Q: What does r²SCAN+U give for MoSnO2 in P2/c?
A: The Sn-site Vzz is 13.2 ×10²¹ V/m², the asymmetry parameter of the electric field gradient at Sn is 0.09, the Mo-site Vzz is 3.87 ×10²¹ V/m², the asymmetry parameter of the electric field gradient at Mo is 0.22, the magnitude of the Mo quadrupole coupling constant is 2.06 MHz and the highest Mo NQR frequency is 0.611 MHz.

Task: estimate the DFT-r2SCAN result for FeZn in Pmma.
Answer: Fe-site Vzz 2.49 ×10²¹ V/m², asymmetry parameter of the electric field gradient at Fe 0.04, Zn-site Vzz 2.04 ×10²¹ V/m², asymmetry parameter of the electric field gradient at Zn 0.36, magnitude of the Zn quadrupole coupling constant 6.02 MHz and highest Zn NQR frequency 1.76 MHz

Task: estimate the r²SCAN+rVV10 result for SnZnAg2Te3S in Cm.
Answer: Sn-site Vzz 3.48 ×10²¹ V/m², asymmetry parameter of the electric field gradient at Sn 0.85, S-site Vzz 10.3 ×10²¹ V/m², asymmetry parameter of the electric field gradient at S 0.62, magnitude of the S quadrupole coupling constant 17.3 MHz and highest S NQR frequency 9.19 MHz

Task: estimate the DFT-r2SCAN result for SnCuAgSe4 in Imma.
Answer: Sn-site Vzz -6.32 ×10²¹ V/m² and asymmetry parameter of the electric field gradient at Sn 0.25